formula; symmetry; case; functional; remark; result
solid InF3; R-3c; etch reaction InF3(s) + 2 HCOOH(g) → InF(HCOO)2(g) + 2 HF(g); RPBE//r²SCAN+rVV10; only r2SCAN+rVV10 has a lab check's verdict; energy of the overall reaction per atom removed 1.25 eV
RbHg2; Imma; r2SCAN-relaxed structure, a < b < c; GGA-PBEsol; -; "ballistic conductance per unit area across the (001) plane 0.308 ×10¹⁵ S/m²; ballistic conductance per unit area across the (100) plane 0.383 ×10¹⁵ S/m²; ballistic conductance per unit area across the (010) plane 0.361 ×10¹⁵ S/m²; ballistic conductance per unit area across the (110) plane 0.376 ×10¹⁵ S/m²; ballistic conductance per unit area across the (101) plane 0.353 ×10¹⁵ S/m²; ballistic conductance per unit area across the (011) plane 0.331 ×10¹⁵ S/m²"
SiI3N(C(CH3)(NCH(CH3)2))(CH(CH3)2)/CoSi(100) (Co/Si-terminated); -; -; detailed balance with unit sticking on optB88-vdW//rev-vdW-DF2; "the same calculation in rev-vdW-DF2 missed its lab check on binding energies; an adsorbate has partly split; a lower, chelated state may have been missed"; "log10(kd/s⁻¹) for desorption at 200 °C -8.8; log10(kd/s⁻¹) for desorption at 300 °C -4.0; log10(kd/s⁻¹) for desorption at 400 °C -0.7"
a free-standing (100) film of 8 cation layers cut from tetragonal (P42/nmc) ZrO2; -; indexed on a 3.6 × 3.6 × 5.2 Å cell, with 2 H2O taken up on each face per 37 Å² cell; LDA on r²SCAN+rVV10 geometries; the same calculation in r2SCAN+rVV10 missed its lab check; E_surf (mean of both faces, relative to the crystal and free H2O at 0 K) 0.07 J m⁻²
the reaction Al(CH3)3* → Al(CH3)2* + CH3* on Ni(111); -; -; optB88-vdW//rev-vdW-DF2; "the same calculation in rev-vdW-DF2 missed its lab check; it probably has a faster way to split; no saddle, as the path falls straight to the products; the top lies below the separated reactants or products"; "energy of the highest point on the proposed path relative to the adsorbed reactant -0.04 eV; top of the proposed energy profile, with the gas-phase reactant as the zero of energy -1.48 eV"
gaseous BMe2Br; -; name: bromodimethylborane; binary-encounter-Bethe (BEB) theory on Hartree-Fock orbitals with an ωB97M-V threshold; not checked against measurements; "maximum total electron-impact ionization cross section 11.5 Å²; electron kinetic energy at the ionisation cross-section peak (E_peak) 69 eV"
the gas-phase dissociative electron attachment e⁻ + Zr(MeCp)2(OMe) → Zr(MeCp)(OMe) + MeCp⁻; -; -; ωB97M-V//ωB97X-D3(BJ); not checked against measurements; thermochemical onset at 0 K 2.90 eV
reaction Rh(EtCp)* → Rh(cyclo[C(CHCH3)CHCHCHCH])* + H* on Rh(111); -; -; rev-vdW-DF2; -; "stretched C-H bond length in the TS geometry (bond breaking) 1.57 Å; imaginary frequency of the transition state (magnitude, rigid slab) 924 1/cm; transition-state net Bader charge of the adsorbate 0.19 e; ΔE_ZPE‡ for the forward reaction -0.18 eV"
Cu2O(100) with 5.6 bridging OH per nm² (a model of copper's native oxide); -; "reaction O-[C3H9Si]* + HfCl4 → O-HfCl3* + [C3H9Si]Cl at a full inhibitor layer of (dimethylamino)trimethylsilane (bound by SiMe3(NMe2) + H* → SiC3H9* + C2H7N; 2.8 per nm²), less one molecule per cell,, 1.43 nm² cell, gas at 10 Pa"; transition-state theory on rev-vdW-DF2//r²SCAN+rVV10; "not checked against measurements; with estimated vibrations"; "log10(net TOF / s⁻¹) at 150 °C, without competing reactions -12.7; log10(net TOF / s⁻¹) at 250 °C, without competing reactions -8.9; log10(net TOF / s⁻¹) at 350 °C, without competing reactions -7.6"
step HF* + O* → OH* + F* on Mo(110) with a preadsorbed O coverage of 6.2 nm⁻²; -; simulation cell of 1.12 nm² in the surface plane; optB88-vdW//rev-vdW-DF2; not checked against measurements; reaction energy for separately adsorbed reactants and products -0.66 eV
polar orthorhombic (Pca21) ZrO2 with Sr on 6.25% of the cation sites and compensating vacancies on 3.12% of the O sites; -; (111) film at 0% biaxial strain, one quasi-random Zr30Sr2O62 cell, single domain, axis 1 the long one and 3 along the polarization as counted from fluorite; GGA-PBEsol; not checked against measurements; d33,f along the film normal -3.59 pm/V
aqueous half-reaction [MoO2Cl2(OH)(H2O)]⁻ + H⁺ + e⁻ ⇌ [MoOCl2(OH)2(H2O)]⁻; -; -; ωB97M-V/SMD//B3LYP-D4 with no outer waters; "this method missed its lab check; the method's mean absolute error on like measurements is 0.49 V"; standard reduction potential E° versus the standard hydrogen electrode 0.49 V
bilayer of α-In2Se3-type Ga2Se3 (fourfold side down) midway between AbBcA BcCaB and AbBcA CaAbC stacking; -; stacking written from the bottom layer up, anion sites capitalized; rev-vdW-DF2; "not checked against measurements; rough, as the gap is nearly or fully closed; sensitive to the choice of valence shells"; "energy relative to AbBcA BcCaB stacking 21.64 meV per unit cell; spacing of the atomic planes bounding the van der Waals gap 3.285 Å"
amorphous In-Ga mixed oxide with a molar In-to-Ga ratio of 2:1; -; "O atom (bonded to 2 In and 1 Ga; 3.18 Å from the defect) at an O vacancy holding one H (charge +1; as H on metal; the missing O was bonded to 2 In and 1 Ga; nearest metals In at 2.0 Å, In at 2.1 Å, Ga at 2.8 Å, In at 3.1 Å and Ga at 3.2 Å)"; r2SCAN meta-GGA; "such values missed their lab check; a learned potential made the glass; includes a lasting rearrangement of the glass"; "C_Q(¹⁷O) 3.70 MHz; quadrupolar asymmetry 0.36"
alpha-cristobalite SiO2 (101) surface, single silanol coverage 4.9 /nm²; -; "reaction O-Zr(C5H5)(NMe2)2* + O3 → O-Zr(C5H5)(NMe2)(NMeCH2-OOOH)* (oxidant's insertion; following O-H* + ZrCp(NMe2)3 → O-Zr(C5H5)(NMe2)2* + HNMe2; the grafted Zr is bonded to one O of the surface), 1.63 nm² slab cell"; transition-state theory on rev-vdW-DF2//r²SCAN+rVV10; "not checked against measurements; a lower path may exist; an electron probably moves on adsorption; one determinant describes ozone poorly; the surface has already gained unpaired spins"; "log10 k (s⁻¹) for barrier crossing from the adsorbed state, 100 °C 8.1; log10 k (s⁻¹) for barrier crossing from the adsorbed state, 200 °C 8.9; log10 k (s⁻¹) for barrier crossing from the adsorbed state, 300 °C 9.5; log10 k (s⁻¹) for barrier crossing from the adsorbed state, 400 °C 9.9"
gas-phase dissociative ionization e⁻ + MgCpBr → MgCp⁺ + Br + 2 e⁻; -; -; CCSD(T)//ωB97X-D3(BJ); not checked against measurements; thermochemical onset at 0 K 10.83 eV
gas-phase reaction Mo(OiPr)6 + H2O → Mo(OH)(OiPr)5 + iPrOH; -; -; r²SCAN-D4//PBE0-D3(BJ); not checked against measurements; heat of reaction at 298 K (ΔH, negative if exothermic) 16.0 kJ mol⁻¹
zinc blende InSb; -; tantalum at the indium position (TaIn); r²SCAN+rVV10 with HSE06 band edges; "a charge may not be stable; this method missed its lab check"; upper limit of the stable charge-state range 2 e
gas-phase bond fission of GaCl2 yielding GaCl + Cl; -; -; PBE0-D3(BJ)//ωB97X-D3(BJ); not checked against measurements; BDE at 0 K 2.11 eV
interstitial O in a-InGaZnO4 cooled at a rate of 3 K ps⁻¹; -; site with a peroxo group for q = 0, binding Ga (1.98 Å) and In (2.13 Å) through one O, Zn (2.01 Å) and In (2.23 Å) through the other; DD-PBE0; "a learned potential made the glass; not checked against measurements, and a related check on crystals missed; a single hole may be bound too weakly; one site in one model"; "(0/−) CTL below the CBM 1.24 eV; (−/2−) CTL below the CBM 1.49 eV; (0/−) CTL above the VBM 2.34 eV; (−/2−) CTL above the VBM 2.09 eV"
wurtzite ZnO; P63mc; nitrogen at the oxygen position next to a zinc self-interstitial (N_O–Zn_i), charge +2, spin 1/2, about C1 symmetry, nucleus: Zn with 3 O at 1.88 to 2.04 Å, 1 N at 2.04 Å and 1 Zn at 2.51 Å, 2.04 Å from the atom with the most spin; HSE06 hybrid DFT; -; "⁶⁷Zn electric quadrupole coupling e²qQ/h -27.1 MHz; η_EFG 0.42; site spin magnetisation (Voronoi-cell integration) 0.010 electrons; Ns↑ − Ns↓ in the atom's PAW sphere -0.004 electrons; spin-up minus spin-down p occupation in the atom's PAW sphere -0.001 electrons; integrated d spin density inside the atomic PAW sphere 0.013 electrons"
bare TiSi2 (001) substrate (C54 phase); -; C atom (bonded to 2 O and C, and to Si of the surface) of intact adsorbed EtCOOH, 0.64 nm⁻² coverage; PBEsol ΔSCF on r²SCAN+rVV10 geometries; "its lab check passed, but had no case like this; the thin slab distorts; the surface is metastable, as it has a lower form; a bond of the surface opens"; EB(C 1s) (EF = 0, calibrated to one experimental line) 287.27 eV
chromium-doped tetragonal Hf0.5Zr0.5O2 (space group P42/nmc) with Cr on 6.25% of its cation sites and compensating vacancies on 1.56% of its O sites; -; stress-free, Hf15Zr15Cr2O63 SQS supercell, one configuration; r2SCAN meta-GGA; "not checked against measurements; the tetragonal cell is distorted, and is tetragonal only on average"; "shortest lattice parameter of the pseudocubic cell 5.075 Å; intermediate edge length of the pseudocubic cell 5.094 Å; long-axis lattice parameter of the pseudocubic cell 5.218 Å"
4H-SiC; P63mc; boron at the silicon position next to the oxygen interstitial (B_Si–O_i), 4H polytype, charge 0, spin 1/2, on the hexagonal site of Si, about C1 symmetry, nucleus: C with 3 Si at 1.82 to 1.86 Å, with the most spin; HSE06 hybrid DFT; -; "isotropic HFCC for ¹³C 89.4 MHz; anisotropic ¹³C HFC A_aniso (A∥ = A_iso + 2A_aniso) 63.2 MHz; site spin magnetisation (Voronoi-cell integration) 0.680 electrons; Ns↑ − Ns↓ in the atom's PAW sphere 0.025 electrons; spin-up minus spin-down p occupation in the atom's PAW sphere 0.356 electrons"